compound; space group; system; functional; remark; γ_surf [J/m2]
(112̄0) In₄GaTe₃Se₂ surface; R3̄m; 8.4 Å film; WC; doubtful: it includes the strain energy of another functional's geometry; 0.37